FrAcF4 (space group P4/mmm, tetragonal) was studied in DFT-r2SCAN, where its mean Bader charge (Fr) equals 0.93 e, its mean Bader charge (Ac) equals 2.48 e and its mean Bader charge (F) equals -0.85 e. Li2Sb(CO3)(PO4) (space group P21/m, monoclinic) was studied in DFT-r2SCAN, where its mean Bader charge (Li) equals 0.92 e, its mean Bader charge (Sb) equals 2.03 e, its mean Bader charge (C) equals 2.35 e, its mean Bader charge (P) equals 3.87 e and its mean Bader charge (O) equals -1.44 e. Within DFT-r2SCAN, Ti4Pt2Zn5 (space group P2/m, monoclinic) is found to have a mean Bader charge (Ti) of 1.20 e, a mean Bader charge (Pt) of -1.36 e and a mean Bader charge (Zn) of -0.42 e. Within DFT-r2SCAN, Y2RuF2 (space group I4/mmm, tetragonal) is found to have a mean Bader charge (Y) of 1.86 e, a mean Bader charge (Ru) of -2.00 e and a mean Bader charge (F) of -0.86 e. beta-K3AlF6 (space group I4/m) was studied in DFT-r2SCAN, where its mean Bader charge (K) equals 0.90 e, its mean Bader charge (Al) equals 2.63 e and its mean Bader charge (F) equals -0.89 e. Within DFT-r2SCAN, PuZnPO (space group R-3m, rhombohedral) is found to have a mean Bader charge (Pu) of 1.94 e, a mean Bader charge (Zn) of 0.64 e, a mean Bader charge (P) of -1.24 e and a mean Bader charge (O) of -1.34 e. Y7Mg (space group Fm-3m) was studied in DFT-r2SCAN, where its mean Bader charge (Mg) equals -1.12 e. ErCoSi (space group Pnma) was studied in DFT-r2SCAN, where its mean Bader charge (Er) equals 1.49 e, its mean Bader charge (Co) equals -0.69 e and its mean Bader charge (Si) equals -0.80 e. Within DFT-r2SCAN, HfRhAl5 (space group P4/mmm, tetragonal) is found to have a mean Bader charge (Hf) of 0.90 e, a mean Bader charge (Rh) of -4.30 e and a mean Bader charge (Al) of 0.68 e. PtSi (platinum monosilicide) (space group P4/nmm, tetragonal) was studied in DFT-r2SCAN, where its mean Bader charge (Pt) equals -1.16 e and its mean Bader charge (Si) equals 1.16 e. BaV2As2 (space group I4/mmm, tetragonal) was studied in DFT-r2SCAN, where its mean Bader charge (Ba) equals 1.32 e, its mean Bader charge (V) equals 0.91 e and its mean Bader charge (As) equals -1.58 e. TbB3O6 (terbium metaborate) (space group C2/c, monoclinic) was studied in DFT-r2SCAN, where its mean Bader charge (Tb) equals 2.32 e, its mean Bader charge (B) equals 2.44 e and its mean Bader charge (O) equals -1.61 e.